First-principles data

Calculations on Al on Zn's site next to interstitial O in InGaZnO4 (space group P2/m) (with its cations ordered, in its lowest form at each charge) with DFT-HSE06 (remark: it may have changed its form; not checked against measurements) yield a Fermi level above E_V at which the stable charge state changes between +1 and -1, at +1% strain under uniaxial stress along [100] of 1.954 eV.